| Crystal | Case | Functional | Remark | Result |
|---|---|---|---|---|
| a 4-atom Pd cluster on bare CoSi2(111), ending in a Si-Co-Si trilayer | lowest form found, unreacted with the surface | r2SCAN+rVV10 | this method missed its lab check | energy gain per atom on clustering of isolated adatoms (positive if clustering is favorable) -0.47 eV; binding energy of one atom to the rest of the adsorbed cluster, relative to an isolated adatom (positive if bound) 0.06 eV; per-atom atomisation energy of the adsorbed cluster into gas-phase atoms, leaving the clean slab 4.96 eV |
| 4-atom In nanocluster on a bare rutile TiO<sub>2</sub>(110) support | lowest-energy structure found, unreacted with the surface | HSE06+D3(BJ)//r2SCAN+rVV10 | the same calculation in r2SCAN+rVV10 missed its lab check; a larger cell may hold a lower, longer shape; the program warned about an electronic state; depends on the slab's thickness | energy gain per atom on clustering of isolated adatoms (positive if clustering is favorable) -0.15 eV; per-atom atomisation energy of the adsorbed cluster into gas-phase atoms, leaving the clean slab 2.24 eV; binding energy relative to separate adsorbed clusters of 2 and 2 atoms (positive if bound) -0.43 eV |
| In_5 cluster adsorbed on Ag(111) | lowest-energy structure found, unreacted with the surface | r2SCAN+rVV10 | this method missed its lab check; a larger cell may hold a lower, longer shape | energy gain per atom on clustering of isolated adatoms (positive if clustering is favorable) 0.33 eV; binding energy of one atom to the rest of the adsorbed cluster, relative to an isolated adatom (positive if bound) 0.56 eV; per-atom atomisation energy of the adsorbed cluster into gas-phase atoms, leaving the clean slab 2.74 eV; binding energy relative to separate adsorbed clusters of 3 and 2 atoms (positive if bound) 0.78 eV |
| niobium cluster (n = 5) on a bare RuAl(110) substrate | lowest-energy structure found, unreacted with the surface | RPBE | the same calculation in r2SCAN+rVV10 missed its lab check | energy gain per atom on clustering of isolated adatoms (positive if clustering is favorable) 0.04 eV; binding energy of one atom to the rest of the adsorbed cluster, relative to an isolated adatom (positive if bound) 0.23 eV; energy per metal atom referenced to the bulk phase of the metal 0.47 eV; per-atom atomisation energy of the adsorbed cluster into gas-phase atoms, leaving the clean slab 5.92 eV; binding energy relative to separate adsorbed clusters of 3 and 2 atoms (positive if bound) 0.85 eV |
| manganese cluster (n = 3) on a bare InP(110) substrate | lowest-energy structure found, unreacted with the surface | rev-vdW-DF2 | the same calculation in r2SCAN+rVV10 missed its lab check; an atom lies within the surface; the intact adatom is only metastable; rests on an intact structure that is metastable against reacting with the surface; the flat form isn't level | energy gain per atom on clustering of isolated adatoms (positive if clustering is favorable) 0.56 eV |
| a 5-atom Pd cluster on W(110), with half a layer of O in threefold hollows (2×1) | lowest form found, unreacted with the surface | r2SCAN+rVV10 | this method missed its lab check; a larger cell may hold a lower, longer shape; rests on an intact structure that is metastable against reacting with the surface; the flat form isn't level | energy gain per atom on clustering of isolated adatoms (positive if clustering is favorable) -0.27 eV; binding energy of one atom to the rest of the adsorbed cluster, relative to an isolated adatom (positive if bound) -0.27 eV; per-atom atomisation energy of the adsorbed cluster into gas-phase atoms, leaving the clean slab 3.95 eV; binding energy relative to separate adsorbed clusters of 3 and 2 atoms (positive if bound) -1.89 eV |
| 3-atom Mg cluster on the hydroxylated α-Al<sub>2</sub>O<sub>3</sub>(0001) surface (bridging OH density 15.3 nm⁻²) | lowest-energy structure found, unreacted with the surface | PBEsol | the same calculation in r2SCAN+rVV10 missed its lab check; may include a change of the surface itself | energy gain per atom on clustering of isolated adatoms (positive if clustering is favorable) 0.31 eV; binding energy of one atom to the rest of the adsorbed cluster, relative to an isolated adatom (positive if bound) 0.87 eV; energy per metal atom referenced to the bulk phase of the metal 0.99 eV; per-atom atomisation energy of the adsorbed cluster into gas-phase atoms, leaving the clean slab 0.73 eV |
| a 2-atom Sb cluster on bare Si(100), with buckled dimers (p(2×2)) | lowest form found, unreacted with the surface | PBEsol | the same calculation in r2SCAN+rVV10 missed its lab check; the intact adatom is only metastable | energy gain per atom on clustering of isolated adatoms (positive if clustering is favorable) 0.67 eV; binding energy of one atom to the rest of the adsorbed cluster, relative to an isolated adatom (positive if bound) 1.34 eV |